Relaxed structures from a DFT study of interstitial H near the interface of HfO2 on GaN(0001)

They can include metastable forms and reference structures, such as a clean host or a free molecule. Learned potentials proposed many of the starting structures, and made any amorphous part.

A periodic cell (Ga75H5Hf36N75O73, charge -1), relaxed in r2SCAN:
264
Lattice="11.4785 0 0 -0.4415 11.47 0 0.3635 -0.1144 23.3649" pbc="T T T"
N 6.732 0.417 0.082
N 8.967 2.598 0.099
N 5.786 3.37 0.095
N 2.582 3.969 0.108
N 4.903 6.377 0.118
N 1.848 7.024 0.12
N 10.261 7.871 0.096
N 1.006 10.251 0.107
N 0.577 1.577 0.201
N 10.995 4.722 0.169
N 7.008 8.632 0.203
N 4.175 9.345 0.212
N 8.023 5.632 0.271
N 9.34 10.921 0.326
N 3.682 0.972 0.368
Ga 4.381 4.565 0.714
Ga 0.569 8.425 0.685
Ga 8.826 9.072 0.71
Ga 8.496 0.841 0.781
Ga 10.753 2.906 0.829
Ga 7.555 3.783 0.779
Ga 1.281 5.262 0.785
Ga 9.85 6.11 0.824
Ga 5.85 10.074 0.834
Ga 2.807 10.591 0.756
Ga 5.405 1.62 0.87
Ga 2.258 2.198 0.886
Ga 6.638 6.857 0.934
Ga 3.564 7.602 0.873
Ga -0.324 11.373 0.989
N 4.455 4.573 2.719
N 0.527 8.389 2.699
N 8.894 9.133 2.718
N 8.482 0.759 2.751
N 5.392 1.537 2.804
N 2.282 2.256 2.827
N 10.692 3.001 2.796
N 7.588 3.814 2.755
N 1.373 5.317 2.756
N 9.79 6.102 2.78
N 6.677 6.853 2.842
N 3.589 7.619 2.808
N 5.838 9.973 2.793
N 2.741 10.664 2.755
N -0.363 11.409 2.887
Ga 6.725 0.269 3.423
Ga 3.62 0.976 3.4
Ga 8.915 2.533 3.406
Ga 5.808 3.334 3.388
Ga 2.708 4.058 3.397
Ga 11.101 4.803 3.404
Ga 8.033 5.588 3.423
Ga 4.898 6.333 3.419
Ga 1.81 7.103 3.392
Ga 10.239 7.895 3.375
Ga 7.144 8.663 3.402
Ga 4.069 9.415 3.395
Ga 0.996 10.133 3.421
Ga 9.32 10.908 3.407
Ga 0.52 1.743 3.459
N 5.816 3.311 5.344
N 10.231 7.887 5.349
N 6.716 0.238 5.366
N 3.614 0.989 5.352
N 0.513 1.76 5.399
N 8.914 2.527 5.37
N 2.717 4.064 5.358
N 11.107 4.819 5.37
N 8.027 5.594 5.376
N 4.922 6.355 5.367
N 1.826 7.111 5.359
N 7.146 8.648 5.361
N 4.06 9.404 5.356
N 0.968 10.156 5.377
N 9.338 10.924 5.362
Ga 8.477 0.737 6.008
Ga 5.383 1.511 5.96
Ga 2.291 2.269 5.981
Ga 10.675 3.044 6.025
Ga 7.587 3.805 5.988
Ga 4.485 4.574 5.985
Ga 1.391 5.332 6.008
Ga 9.796 6.106 6.005
Ga 6.69 6.871 5.999
Ga 3.594 7.627 5.995
Ga 0.508 8.38 6.017
Ga 8.906 9.148 6.018
Ga 5.822 9.918 5.994
Ga 2.736 10.675 5.992
Ga 11.108 11.435 5.991
N 11.55 -0.013 7.942
N 5.393 1.493 7.897
N 2.294 2.273 7.925
N 7.595 3.8 7.939
N 4.497 4.575 7.927
N 5.816 9.911 7.942
N 2.729 10.68 7.939
N 8.482 0.722 7.958
N 10.687 3.054 7.995
N 1.394 5.335 7.975
N 9.793 6.105 7.968
N 6.686 6.877 7.958
N 3.59 7.626 7.957
N 0.5 8.385 7.977
N 8.906 9.155 7.975
Ga 3.631 1.004 8.541
Ga 5.811 3.273 8.522
Ga 6.701 0.219 8.573
Ga 0.545 1.755 8.592
Ga 8.91 2.506 8.567
Ga 2.741 4.051 8.556
Ga 11.11 4.851 8.643
Ga 8.015 5.6 8.569
Ga 4.918 6.355 8.595
Ga 1.832 7.121 8.614
Ga 10.208 7.883 8.647
Ga 7.139 8.662 8.631
Ga 4.055 9.411 8.588
Ga 0.952 10.188 8.565
Ga 9.371 10.928 8.635
N 5.812 3.25 10.441
N 6.708 0.206 10.512
N 3.655 1.013 10.463
N 8.911 2.487 10.529
N 2.777 4.04 10.491
N 7.992 5.593 10.511
N 4.039 9.419 10.538
N 0.943 10.21 10.496
N 0.574 1.776 10.556
N 4.893 6.356 10.558
N 1.811 7.122 10.596
N 10.197 7.883 10.605
N 7.13 8.677 10.582
N 9.398 10.935 10.596
N 11.121 4.866 10.654
Ga 7.553 3.786 10.999
Ga 8.456 0.673 11.136
Ga 2.375 2.268 11.144
Ga 10.686 3.036 11.076
Ga 4.542 4.529 11.137
Ga 6.683 6.891 11.148
Ga 0.479 8.46 11.12
Ga 2.718 10.722 11.083
Ga 5.409 1.492 11.17
Ga 1.489 5.282 11.167
Ga 3.584 7.66 11.191
Ga 11.594 0.002 11.268
Ga 9.709 6.12 11.3
Ga 8.891 9.165 11.344
Ga 5.781 9.942 11.251
O 7.486 3.651 12.842
O 10.594 2.835 12.926
H 8.867 9.255 12.895
O 2.515 11.027 12.86
O 8.321 0.614 13.039
O 5.399 1.247 12.973
O 2.493 2.387 13.019
O 4.85 4.228 12.951
O 2.096 5.282 12.969
O 6.431 6.874 12.982
O 0.64 8.664 12.981
O 0.349 0.158 13.127
O 9.219 6.233 13.062
O 3.423 7.878 13.07
O 5.653 9.928 13.098
Hf 8.778 2.473 13.854
Hf 1.56 7.085 13.89
Hf 0.688 2.015 14.05
Hf 6.554 5.079 14.107
Hf 3.926 0.818 14.179
Hf 5.157 8.005 14.194
Hf 1.21 10.243 14.332
Hf 3.445 4.38 14.385
O 4.76 6.035 14.626
Hf 6.841 11.104 14.559
O 11.435 6.107 14.665
O 8.693 4.181 14.976
Hf 9.428 6.226 15.01
O 6.787 9.039 14.967
O 1.9 0.836 15.142
O 1.657 3.406 15.242
O 3.06 10.452 15.17
O 10.347 1.729 15.3
O 7.651 1.685 15.381
H 10.894 3.838 15.439
O 2.435 5.95 15.414
O 4.064 2.509 15.458
O 1.426 8.335 15.464
O 5.556 0.326 15.562
O 7.416 6.417 15.584
O 5.989 4.124 15.783
O 11.309 10.229 15.795
O 8.482 10.748 15.894
O 4.271 8.36 16.108
O 9.686 8.005 16.198
Hf 0.683 4.949 16.267
Hf 7.794 8.839 16.648
Hf 10.627 0.186 16.686
Hf 6.064 2.226 16.681
Hf 9.509 3.246 16.768
O 9.876 5.369 16.87
Hf 4.162 10.355 16.866
Hf 2.566 2.238 17.023
Hf 2.961 7.112 17.032
Hf -0.008 8.61 17.135
O 6.196 10.105 17.185
O 4.673 5.883 17.338
O 2.447 4.375 17.366
Hf 6.721 5.453 17.422
O 0.806 1.353 17.476
O 7.617 3.465 17.48
O 0.722 6.647 17.46
O 3.539 0.508 17.713
O 11.368 3.845 17.802
O 2.097 8.93 17.846
O 6.929 7.491 17.935
O 9.824 1.553 18.004
O 4.445 2.823 18.102
O 10.654 10.226 18.202
O 6.144 0.933 18.349
O 8.218 9.589 18.663
Hf 3.851 4.723 18.789
Hf 10.38 5.572 18.881
O 8.399 5.753 18.891
O 4.412 9.883 18.892
O 3.057 6.722 19.097
O 10.381 7.628 19.135
Hf 11.518 2.301 19.195
O 5.898 4.811 19.234
Hf 6.389 10.571 19.168
O 2.162 2.728 19.335
Hf 4.333 1.142 19.605
O 10.036 3.693 19.737
Hf 7.956 7.583 19.712
Hf 2.843 8.953 19.719
Hf 9.652 10.482 19.959
O 11.399 0.587 20.3
O 2.314 10.738 20.347
O 8.376 0.184 20.432
O 6.462 8.924 20.437
O 5.541 2.51 20.702
O 1.345 5.127 20.746
O 5.718 0.065 20.751
O 1.343 7.912 20.836
O 3.912 4.724 20.948
O 9.042 8.765 21.026
Hf 6.17 4.412 21.148
O 10.068 5.9 21.111
O 4.002 7.951 21.127
O 6.893 6.463 21.178
O 0.231 2.851 21.323
O 7.925 3.412 21.309
Hf 10.838 7.832 21.288
O 11.171 9.879 21.251
O 2.968 1.48 21.35
Hf 2.166 3.349 21.408
Hf 2.637 6.446 21.388
Hf 7.095 1.344 21.494
Hf 1.428 -0.024 21.614
Hf 10.004 3.923 21.716
Hf 5.79 8.026 22.042
H 8.287 5.752 22.643
H 3.995 0.962 22.713
H 9.81 10.807 22.68

A periodic cell (Ga75H5Hf36N75O73, charge -1), relaxed in r2SCAN:
264
Lattice="11.4785 0 0 -0.4415 11.47 0 0.3635 -0.1144 23.3649" pbc="T T T"
N 6.702 0.441 0.065
N 8.936 2.624 0.058
N 5.751 3.409 0.101
N 4.871 6.411 0.134
N 10.248 7.882 0.059
N 0.984 10.281 0.09
N 0.543 1.651 0.158
N 2.574 3.985 0.173
N 10.957 4.731 0.175
N 1.85 7.068 0.2
N 7.003 8.665 0.209
N 4.158 9.372 0.229
N 7.991 5.661 0.265
N 9.322 10.947 0.298
N 3.661 0.995 0.392
Ga 0.54 8.458 0.686
Ga 8.828 9.089 0.698
Ga 8.472 0.866 0.752
Ga 10.704 2.947 0.819
Ga 7.534 3.808 0.763
Ga 4.356 4.593 0.75
Ga 1.242 5.281 0.789
Ga 9.827 6.121 0.801
Ga 5.839 10.107 0.846
Ga 2.778 10.617 0.761
Ga 5.383 1.652 0.866
Ga 2.229 2.214 0.906
Ga 6.622 6.884 0.935
Ga 3.559 7.638 0.929
Ga -0.341 11.428 0.944
N 8.461 0.776 2.73
N 7.569 3.829 2.745
N 4.437 4.593 2.744
N 0.501 8.41 2.703
N 8.88 9.15 2.709
N 5.375 1.554 2.804
N 2.256 2.265 2.845
N 10.663 3.014 2.796
N 1.346 5.333 2.769
N 9.766 6.12 2.772
N 6.659 6.871 2.844
N 3.576 7.638 2.848
N 5.821 9.99 2.799
N 2.72 10.677 2.761
N -0.382 11.434 2.854
Ga 6.71 0.288 3.421
Ga 3.602 0.989 3.402
Ga 8.891 2.546 3.402
Ga 5.793 3.349 3.392
Ga 2.682 4.073 3.401
Ga 11.072 4.817 3.401
Ga 8.015 5.602 3.419
Ga 4.888 6.349 3.439
Ga 1.784 7.119 3.394
Ga 10.216 7.907 3.373
Ga 7.131 8.679 3.401
Ga 4.051 9.438 3.409
Ga 0.967 10.155 3.412
Ga 9.305 10.926 3.388
Ga 0.489 1.759 3.459
N 6.702 0.243 5.365
N 3.599 0.993 5.357
N 0.488 1.764 5.402
N 8.892 2.531 5.37
N 5.803 3.316 5.35
N 2.699 4.07 5.363
N 11.082 4.823 5.373
N 8.007 5.599 5.376
N 4.91 6.361 5.383
N 1.806 7.118 5.363
N 10.208 7.89 5.351
N 7.13 8.652 5.364
N 4.044 9.412 5.365
N 0.944 10.164 5.372
N 9.32 10.93 5.351
Ga 8.462 0.741 6.007
Ga 5.371 1.516 5.962
Ga 2.269 2.273 5.972
Ga 10.651 3.048 6.029
Ga 7.572 3.811 5.994
Ga 4.469 4.577 5.986
Ga 1.367 5.336 6.003
Ga 9.774 6.11 6.009
Ga 6.678 6.875 6.011
Ga 3.575 7.632 5.995
Ga 0.485 8.384 6.011
Ga 8.888 9.155 6.019
Ga 5.808 9.924 5.995
Ga 2.714 10.677 5.989
Ga 11.085 11.439 5.992
N 11.528 -0.023 7.947
N 5.385 1.491 7.903
N 2.272 2.266 7.917
N 7.586 3.799 7.947
N 4.484 4.571 7.927
N 5.802 9.906 7.944
N 2.71 10.666 7.936
N 8.466 0.719 7.96
N 10.664 3.045 8.006
N 1.373 5.326 7.972
N 9.77 6.099 7.976
N 6.676 6.871 7.975
N 3.574 7.62 7.955
N 0.476 8.373 7.97
N 8.889 9.153 7.982
Ga 3.613 0.995 8.513
Ga 5.804 3.277 8.522
Ga 2.725 4.044 8.539
Ga 6.692 0.209 8.576
Ga 0.527 1.744 8.588
Ga 8.886 2.498 8.585
Ga 11.089 4.845 8.643
Ga 8.002 5.591 8.598
Ga 4.901 6.352 8.596
Ga 1.814 7.114 8.602
Ga 7.122 8.66 8.641
Ga 4.044 9.4 8.588
Ga 0.931 10.17 8.555
Ga 9.346 10.925 8.646
Ga 10.188 7.874 8.654
N 3.636 0.992 10.43
N 5.813 3.256 10.443
N 6.701 0.186 10.518
N 2.766 4.023 10.473
N 4.033 9.397 10.541
N 0.926 10.169 10.486
N 0.56 1.748 10.559
N 8.887 2.465 10.556
N 7.981 5.577 10.552
N 4.875 6.348 10.559
N 1.795 7.098 10.576
N 10.175 7.862 10.616
N 7.111 8.672 10.594
N 9.369 10.925 10.612
N 11.1 4.849 10.657
Ga 2.703 10.697 11.039
Ga 5.393 1.488 11.105
Ga 2.369 2.251 11.112
Ga 10.671 3.016 11.064
Ga 7.544 3.768 11.062
Ga 4.525 4.521 11.128
Ga 1.472 5.263 11.135
Ga 6.66 6.886 11.149
Ga 0.465 8.419 11.127
Ga 11.58 -0.043 11.248
Ga 8.429 0.654 11.192
Ga 3.553 7.641 11.202
Ga 9.696 6.107 11.34
Ga 5.764 9.934 11.283
Ga 8.873 9.148 11.356
O 2.517 10.973 12.822
O 5.386 1.293 12.895
O 10.602 2.79 12.913
O 7.53 3.644 12.921
O 4.828 4.237 12.943
O 2.08 5.229 12.937
H 8.853 9.234 12.905
O 2.52 2.339 12.989
O 6.43 6.886 12.986
O 0.613 8.55 12.993
O 0.357 0.031 13.107
O 8.28 0.586 13.127
O 9.284 6.198 13.135
O 3.371 7.831 13.073
O 5.629 9.928 13.142
Hf 8.846 2.426 13.907
Hf 1.468 6.943 13.941
Hf 0.701 1.895 13.961
Hf 3.965 0.777 14.079
Hf 6.487 5.095 14.086
Hf 5.106 8.009 14.175
Hf 1.272 10.13 14.304
Hf 3.366 4.327 14.356
O 4.736 6.028 14.618
Hf 6.9 10.996 14.687
O 11.456 5.864 14.783
O 6.853 8.937 14.935
O 1.934 0.783 15.135
O 8.907 4.063 15.074
Hf 9.482 6.089 15.083
O 3.132 10.417 15.116
O 1.451 3.371 15.163
O 10.47 1.697 15.258
O 4.033 2.488 15.332
O 2.43 5.841 15.441
O 1.513 8.286 15.419
O 5.596 0.388 15.488
O 7.846 1.716 15.624
O 7.466 6.319 15.643
O 6.029 4.077 15.734
O -0.091 10.15 15.785
O 8.601 10.637 15.861
O 4.32 8.352 16.093
O 9.721 7.865 16.277
Hf 0.718 4.784 16.54
Hf 10.712 0.133 16.624
Hf 7.825 8.727 16.642
Hf 5.98 2.211 16.671
Hf 4.215 10.347 16.821
Hf 2.61 2.082 16.853
Hf 9.173 3.033 16.92
O 10.044 5.073 16.94
Hf 2.984 7.091 16.994
O 6.277 10.199 17.019
H 11.115 3.12 17.068
O 2.526 4.103 17.238
Hf 0.058 8.558 17.168
O 4.579 5.776 17.287
O 0.85 6.659 17.308
Hf 6.588 5.466 17.437
O 0.879 1.339 17.549
O 7.407 3.466 17.648
O 3.573 0.465 17.681
O 2.111 8.918 17.82
O 6.735 7.547 17.913
O 9.782 1.355 18.004
O 4.504 2.795 17.996
O 10.661 10.203 18.171
O 6.124 0.905 18.327
O 0.498 4.423 18.646
O 8.186 9.555 18.619
O 8.331 5.891 18.767
O 4.489 9.742 18.785
Hf 3.755 4.638 18.85
Hf 10.364 5.613 18.907
Hf 11.435 2.425 19.053
O 3.008 6.627 19.069
O 10.709 7.62 19.092
Hf 6.369 10.591 19.103
O 5.784 4.868 19.284
O 2.587 2.889 19.533
O 9.768 3.587 19.477
Hf 4.25 1.262 19.614
Hf 7.784 7.612 19.714
Hf 2.861 8.945 19.686
Hf 9.658 10.52 19.89
O 11.422 0.641 20.235
O 2.318 10.749 20.243
O 8.338 0.178 20.404
O 6.451 9.019 20.501
O 5.658 0.082 20.697
O 5.478 2.54 20.701
O 1.423 7.974 20.904
O 9.076 8.685 20.873
O 3.905 4.765 21.048
O 10.046 5.839 21.033
O 11.628 2.946 21.124
O 4.051 7.988 21.069
Hf 6.083 4.447 21.195
O 1.337 5.215 21.195
O 6.829 6.494 21.191
Hf 10.893 7.824 21.224
O 11.13 9.878 21.193
O 7.852 3.409 21.285
O 2.892 1.425 21.422
Hf 1.422 -0.026 21.534
Hf 7.034 1.321 21.453
Hf 2.127 3.387 21.5
Hf 2.707 6.5 21.523
Hf 9.905 3.867 21.573
Hf 5.763 8.089 22.082
H 8.269 5.773 22.635
H 9.786 10.827 22.65
H 3.944 0.975 22.737

A periodic cell (Ga75H5Hf36N75O73, charge -1), relaxed in r2SCAN:
264
Lattice="11.4785 0 0 -0.4415 11.47 0 0.3635 -0.1144 23.3649" pbc="T T T"
N 6.734 0.467 0.079
N 5.774 3.475 0.131
N 2.585 4.08 0.111
N 10.275 7.917 0.065
N 1.011 10.298 0.096
N 0.602 1.723 0.239
N 8.973 2.656 0.158
N 10.99 4.772 0.211
N 4.86 6.459 0.191
N 7.003 8.688 0.212
N 4.15 9.402 0.191
N 8.016 5.689 0.292
N 1.833 7.084 0.267
N 9.354 10.993 0.274
N 3.677 1.056 0.369
Ga 8.836 9.131 0.647
Ga 0.543 8.484 0.725
Ga 8.498 0.895 0.796
Ga 5.41 1.702 0.849
Ga 7.553 3.846 0.811
Ga 4.372 4.648 0.765
Ga 9.843 6.166 0.822
Ga 5.838 10.125 0.825
Ga 2.81 10.667 0.766
Ga 0.129 0.021 0.918
Ga 2.27 2.296 0.921
Ga 10.75 2.982 0.885
Ga 1.248 5.297 0.868
Ga 6.633 6.916 0.952
Ga 3.563 7.697 0.951
N 0.499 8.462 2.722
N 8.877 9.203 2.685
N 0.062 0.011 2.84
N 8.462 0.817 2.755
N 5.377 1.605 2.794
N 10.668 3.068 2.844
N 7.565 3.879 2.779
N 4.428 4.642 2.759
N 1.347 5.375 2.815
N 9.768 6.168 2.787
N 5.81 10.038 2.786
N 2.721 10.737 2.756
N 2.274 2.332 2.857
N 6.656 6.92 2.858
N 3.567 7.697 2.867
Ga 6.701 0.333 3.418
Ga 3.609 1.046 3.41
Ga 8.888 2.593 3.418
Ga 5.783 3.397 3.403
Ga 2.687 4.125 3.444
Ga 11.065 4.87 3.438
Ga 8.012 5.656 3.434
Ga 4.881 6.402 3.444
Ga 1.779 7.172 3.416
Ga 10.204 7.966 3.373
Ga 7.129 8.736 3.389
Ga 4.048 9.495 3.418
Ga 0.965 10.214 3.415
Ga 9.314 10.968 3.388
Ga 0.502 1.801 3.462
N 10.189 7.954 5.344
N 6.677 0.302 5.362
N 3.583 1.051 5.366
N 0.477 1.814 5.406
N 8.869 2.588 5.376
N 5.776 3.373 5.359
N 2.676 4.124 5.395
N 11.065 4.881 5.395
N 7.99 5.66 5.384
N 4.888 6.415 5.386
N 1.785 7.171 5.378
N 7.112 8.718 5.354
N 4.026 9.475 5.369
N 0.931 10.227 5.373
N 9.31 10.986 5.351
Ga 11.511 0.025 6.007
Ga 8.441 0.795 5.997
Ga 5.352 1.574 5.976
Ga 2.248 2.324 5.994
Ga 10.631 3.097 6.024
Ga 7.547 3.871 5.993
Ga 4.445 4.635 6.002
Ga 1.346 5.392 6.032
Ga 9.757 6.177 6.008
Ga 6.654 6.942 6
Ga 3.557 7.694 5.991
Ga 0.463 8.45 6.006
Ga 8.869 9.215 6.017
Ga 5.789 9.986 5.997
Ga 2.697 10.736 6
N 8.429 0.781 7.94
N 5.348 1.562 7.919
N 2.231 2.317 7.94
N 7.539 3.874 7.94
N 4.429 4.633 7.943
N 3.544 7.69 7.942
N 5.771 9.978 7.944
N 2.682 10.727 7.947
N 11.496 0.037 7.966
N 10.619 3.096 7.987
N 1.332 5.385 8.003
N 9.748 6.177 7.962
N 6.63 6.946 7.957
N 0.445 8.448 7.955
N 8.86 9.216 7.977
Ga 3.578 1.051 8.53
Ga 5.759 3.355 8.531
Ga 6.666 0.281 8.579
Ga 0.471 1.816 8.605
Ga 8.838 2.561 8.569
Ga 2.677 4.089 8.57
Ga 11.023 4.884 8.634
Ga 7.973 5.679 8.554
Ga 4.858 6.42 8.586
Ga 1.782 7.197 8.584
Ga 7.093 8.728 8.628
Ga 4.018 9.458 8.592
Ga 0.904 10.228 8.57
Ga 9.296 10.993 8.641
Ga 10.169 7.948 8.655
N 6.669 0.276 10.518
N 3.595 1.045 10.452
N 8.792 2.546 10.507
N 5.743 3.363 10.46
N 2.67 4.054 10.528
N 7.959 5.698 10.485
N 4.819 6.412 10.541
N 1.758 7.195 10.533
N 4.012 9.449 10.544
N 0.9 10.227 10.509
N 0.474 1.82 10.581
N 10.994 4.874 10.632
N 10.162 7.951 10.614
N 7.078 8.744 10.578
N 9.295 11.004 10.603
Ga 7.509 3.904 10.983
Ga 1.334 5.366 11.018
Ga 5.36 1.574 11.091
Ga 2.277 2.248 11.136
Ga 4.437 4.61 11.127
Ga 6.62 6.947 11.099
Ga 2.683 10.741 11.057
Ga 11.51 0.015 11.185
Ga 8.393 0.762 11.25
Ga 10.548 3.058 11.173
Ga 3.51 7.696 11.228
Ga 0.444 8.478 11.182
Ga 5.749 10.021 11.245
Ga 9.666 6.189 11.31
Ga 8.836 9.221 11.345
O 7.458 4.039 12.815
O 1.84 5.496 12.789
O 5.445 1.492 12.896
O 10.112 2.527 12.9
O 6.364 6.9 12.921
H 8.83 9.308 12.891
O 2.637 10.906 12.869
O 0.303 0.058 13.022
O 4.449 4.421 13.008
O 2.58 2.051 13.055
H 0.844 3.528 13.06
O 9.433 6.282 13.111
O 3.405 7.865 13.111
O 0.647 8.585 13.084
O 5.659 10.058 13.117
O 8.181 0.658 13.178
Hf 2.637 3.969 13.86
Hf 0.275 1.913 14.01
Hf 8.244 2.597 13.993
Hf 1.569 7.056 14.037
Hf 4.079 0.804 14.055
Hf 6.151 5.118 14.097
Hf 5.296 8.258 14.065
Hf 1.167 10.343 14.253
Hf 7.119 11.033 14.829
O 0.034 5.914 14.931
O 4.889 6.437 14.884
O 7.065 8.914 14.921
O 6.391 3.346 15.003
Hf 9.435 5.98 15.026
O 9.316 3.886 15.053
O 2.617 5.485 15.233
O 1.247 0.587 15.254
O 2.935 10.644 15.293
O 5.661 0.353 15.436
O 1.385 3.147 15.362
O 10.414 1.668 15.482
O 3.909 2.288 15.54
O 7.432 5.902 15.509
O 7.882 1.495 15.763
O 0 9.702 15.766
O 1.856 7.758 15.86
O 8.838 10.602 15.866
O 4.476 8.617 15.987
O 9.676 7.689 16.236
Hf 0.919 4.887 16.466
Hf 3.721 6.822 16.483
Hf 11.111 0.027 16.593
Hf 5.937 2.179 16.635
Hf 8.055 8.822 16.667
Hf 4.282 10.511 16.83
Hf 9.333 2.849 16.917
O 6.436 10.214 16.988
O 5.1 5.32 17.115
Hf 2.594 2.197 17.174
O 9.276 5.088 17.153
Hf 0.09 8.352 17.306
O 7.409 3.287 17.531
O 2.546 4.316 17.464
O 11.251 3.649 17.585
Hf 7.162 5.373 17.619
O 0.948 1.176 17.694
O 3.526 0.449 17.837
O 0.371 6.308 17.758
O 7.129 7.439 17.903
O 9.944 1.236 18.066
O 1.736 8.996 18.142
O 10.687 10.082 18.143
O 6.042 0.742 18.221
O 4.459 2.755 18.194
O 3.459 6.76 18.541
O 8.271 9.551 18.688
O 4.55 9.66 18.686
Hf 4.048 4.752 18.798
Hf 10.297 5.45 18.883
Hf 6.458 10.508 19.079
Hf 11.501 2.193 19.23
O 10.257 7.568 19.202
O 6.022 4.818 19.328
O 8.342 5.718 19.31
O 2.051 2.743 19.377
Hf 2.983 8.687 19.56
Hf 4.395 1.036 19.675
O 9.989 3.568 19.681
Hf 8.01 7.639 19.809
Hf 9.768 10.454 19.892
O 8.441 0.146 20.379
O 11.504 0.528 20.395
O 6.483 8.917 20.442
O 2.677 10.516 20.436
O 5.824 -0.034 20.679
O 5.618 2.424 20.735
O 1.536 5.087 20.826
O 1.518 7.692 20.839
O 4.047 4.672 20.957
O 4.106 7.65 21.039
O 11.41 9.721 20.985
O 10.245 5.795 21.13
O 9.148 8.809 21.093
Hf 6.207 4.381 21.224
Hf 10.96 7.748 21.236
O 2.993 1.396 21.271
O 11.657 2.865 21.32
O 7.958 3.324 21.34
O 6.918 6.48 21.333
Hf 2.118 3.273 21.421
Hf 7.177 1.269 21.454
Hf 1.203 11.2 21.495
Hf 9.987 3.876 21.719
Hf 2.759 6.329 21.69
Hf 5.794 8.032 22.057
H 9.769 10.946 22.625
H 3.972 1.039 22.714
H 8.257 5.805 22.665
